DFT results

When NbTaInC (P-3m1) is calculated with PBEsol+DMFT, the calculated E_gap is 0.00 eV.
We ran r2SCAN on Mo3Ge (Pm-3m) and found that its V/N is 15.3 A^3/atom.
When HNiS2 (Pmn21) is calculated with rev-vdW-DF2, the formation energy is -0.34 eV per atom.
When TiRuPtZn (F-43m) is calculated with PBEsol, the mass density is 12.19 g/cm^3, the average nearest-neighbor distance is 2.626 Å, the cell parameter a is 6.066 Å and the average Ru-site bond length (8 nearest neighbors) is 2.626 Å.
When Co2Pd3Fe (Pmm2) is calculated with r2SCAN, the calculated E_gap is 0.00 eV.
When Ta2Re (I4/mmm) (cell parameters taken from Ta2Cr) is calculated with AM05, the DOS near EF (about ±0.2 eV) is 0.334 states/eV per atom and the average vF is 8.145 10⁵ m/s.
We ran HSE06 on ZnMnO2F2 (Cmmm) and found that its calculated E_gap is 0.00 eV.
We ran HSE06 on Ti6CoCu (I4/mmm) and found that its incompressibility is 141 GPa.
We ran PBEsol on HfZrTi2Ni2Ru2 (P-4m2) and found that its formation energy is -0.48 eV per atom.
We ran PBEsol on Ga5Al2Sb7 (I-4m2) and found that its calculated Eg^dir is 0.338 eV.
We ran LDA on MnFe2PtPd2 (C2/m) and found that its DOS near EF (about ±0.2 eV) is 0.811 states/eV per atom, its spin polarization P close to the Fermi level is -22.63 % and its largest local spin magnetic moment μ_spin is 3.457 Bohr magnetons.
When magnesium aluminate (Cmce) is calculated with HSE06, the calculated Eg^dir is 5.388 eV.